Simulation summary

Within Boltzmann equation in PET-MAD, on a structure that the potential relaxed and DFT didn't, HgGa2SiAs4 (#121) (temperature: 300, grain: 50) is found to have a ratio of coherences' conductivity κC to total lattice thermal conductivity at 300 K (Boltzmann equation, machine-learned force field) of 1.04 %, a 4ph share of the total scattering rate of heat-carrying phonons at 300 K (phonon BTE with an ML potential) of 13.2 %, a κ-weighted median phonon MFP (MLIP, BTE, 300 K) of 71.9 nm, a κL along a at 300 K (MLIP, BTE) of 8.97 W/mK, a MLIP-BTE κl ∥ b at 300 K of 8.97 W/mK and a lattice thermal conductivity along [001] at 300 K obtained by solving the BTE with MLIP force constants of 7.65 W/mK.